Calculated properties

| crystal | symmetry | case | functional | remark | energy of formation [eV] |
|---|---|---|---|---|---|
| Sn2CdBeAs4 | I-42m, tetragonal | neutral Sn-site vacancy, supercell size: 32 atoms, reference: pure elements | r2SCAN | - | 4.0 |
| CdZn2Se2Te | P3m1 | neutral Cd vacancy, 24-atom cell, from the pure elements | optB86b-vdW | doubtful: it includes the strain energy of another functional's geometry | 2.5 |